Sc4SiTe2Se (P2/m)
functional: r²SCAN
states at the Fermi level per eV per atom of its element (Sc 3d): 0.80
states at the Fermi level per eV per atom of its element (Si 3p): 0.074
states at the Fermi level per eV per atom of its element (Te 5s): 0.003
states at the Fermi level per eV per atom of its element (Te 5p): 0.079
states at the Fermi level per eV per atom of its element (Se 4p): 0.043

BiPd2O4 (I41/a)
functional: r²SCAN
interband ε2 (3 eV): 6.7
interband ε2 (5 eV): 7.4

La3Ge3Cl2 (C2/m)
functional: r²SCAN+rVV10
reflectance (450 nm): 39 %
reflectance (550 nm): 38 %
reflectance (633 nm): 36 %
reflectance (650 nm): 35 %

D-type Er2Si2O7
functional: r²SCAN
elastic constant (C44): 68.2 GPa
elastic constant (C55): 100 GPa
elastic constant (C66): 91.7 GPa
elastic constant (C15): -6.9 GPa
elastic constant (C25): -17.5 GPa
elastic constant (C35): 36.9 GPa